Simulation summary

At the r2SCAN meta-GGA level, YTaN2 (Pnma, No. 62) shows a formation enthalpy of -1.63 eV/atom.
According to r²SCAN+rVV10, Ag(111) deposited on TbN(100) has a shortest interatomic distance across the interface of 2.45 angstrom and an interface dipole Δ of 1.61 eV.